{"formula": "monoclinic In₂GeSe₄", "sg": "C2/m", "xc": "r2SCAN+rVV10", "enthalpy of formation [eV per atom]": -0.50}
{"formula": "monoclinic Dy₂O₂(SO₄) (dysprosium oxysulfate)", "sg": "C2/c", "xc": "DFT (r2SCAN)", "enthalpy of formation [eV per atom]": -2.98}
{"formula": "BiInS3", "sg": "P21/m", "xc": "r2SCAN+rVV10", "enthalpy of formation [eV per atom]": -0.59}
{"formula": "Ca(PF6)F", "sg": "P-1", "xc": "DFT (r2SCAN)", "enthalpy of formation [eV per atom]": -3.30}
{"formula": "cubic LaGaO₃ (lanthanum gallate)", "sg": "Pm3̄m", "xc": "DFT (r2SCAN)", "enthalpy of formation [eV per atom]": -2.93}
{"formula": "triclinic La₆CrGe₂S₁₄", "sg": "P1", "xc": "DFT (r2SCAN)", "enthalpy of formation [eV per atom]": -1.88}
{"formula": "Mg4B6O12Se", "sg": "I-43m", "xc": "DFT (r2SCAN)", "enthalpy of formation [eV per atom]": -2.65}
{"formula": "monoclinic Tb(OH)₂Cl", "sg": "P2₁/m", "xc": "r2SCAN+rVV10", "enthalpy of formation [eV per atom]": -2.38}